Within r²SCAN+rVV10, the etch step (*Ge)2GeBr2 + Br(g) → (*Ge)GeBr3 + *Ge• (Br• breaking the Ge-Ge back bond; once the site has reacted with 1 HBr) on Ge(111):H with one H per top Ge (surface unit cell of 1.25 nm²) (remark: this method missed its lab check on barriers; no saddle was found; semilocal DFT tends to lower or remove radicals' barriers) is found to have an activation barrier (from the start of the path) of 0.00 eV.